Ru3NbTa2 (No. 123)
functional: PET-MAD-S 1.6 (machine-learned potential)
bulk modulus B_0: 195 GPa

Sn4Mn4Y2La (No. 71)
functional: PBEsol
bulk modulus B_0: 71 GPa

Zr2Pt2GeSi (R3m)
functional: HSE06
bulk modulus B_0: 166 GPa

ScAsO3 (No. 160)
functional: HSE06
bulk modulus B_0: 93 GPa

Cu4PtIr3 (No. 12)
functional: HSE06
bulk modulus B_0: 233 GPa

PtTa (No. 51)
functional: PET-OMat-S (machine-learned potential)
bulk modulus B_0: 234 GPa

TaWMo2 (P4/mmm)
functional: PBEsol
bulk modulus B_0: 274 GPa

TlPbRbBr6 (No. 149)
functional: PET-OMAD-S (machine-learned potential)
bulk modulus B_0: 12 GPa

Zn3Mg2SSe4 (No. 44)
functional: PET-OMat-S (machine-learned potential)
bulk modulus B_0: 53 GPa

V3MnRe2Co3Pt3 (P-1)
functional: r²SCAN
remark: doubtful
bulk modulus B_0: 209 GPa

SnCu2Sr (No. 194)
functional: PET-OMAD-S (machine-learned potential)
bulk modulus B_0: 49 GPa

La2Sc4As2S (Cm)
functional: PBEsol
bulk modulus B_0: 61 GPa

Co3Mo4 (No. 191)
functional: GAM
bulk modulus B_0: 255 GPa

Mg4BC (No. 156)
functional: PBEsol
bulk modulus B_0: 74 GPa

Ca4Zn2N2BiSb (Pm)
functional: PBEsol
bulk modulus B_0: 53 GPa

Cd2MgZn5Te8 (Cm)
functional: PET-OMat-S (machine-learned potential)
bulk modulus B_0: 39 GPa

Hf2MnRh (P4/mmm)
functional: PBEsol
bulk modulus B_0: 192 GPa

Li8Te3S (Pm-3m)
functional: PBEsol
bulk modulus B_0: 30 GPa

In3AgSb2Te2 (No. 115)
functional: N12
bulk modulus B_0: 40 GPa

B1 PuS
functional: PBEsol
bulk modulus B_0: 89 GPa
measured: bulk modulus = 119 GPa

Ba3GeO (No. 221)
functional: AM05
bulk modulus B_0: 41 GPa

ScTa6Nb2 (Immm)
functional: PET-OMAD-S (machine-learned potential)
bulk modulus B_0: 142 GPa

HfTi2CN2 (No. 164)
functional: HSE06
bulk modulus B_0: 284 GPa

Pb2Si7Ge (No. 8)
functional: PET-OMAD-S (machine-learned potential)
bulk modulus B_0: 66 GPa